| formula | system | method | remark | mixing enthalpy ΔH_mix with respect to CdZnCl4 and HgZnCl4 in the same 2D structure [meV/atom] |
|---|---|---|---|---|
| CdHgZn2Cl8 | sheet | WC | doubtful: it includes the strain energy of another functional's geometry | 0.603 |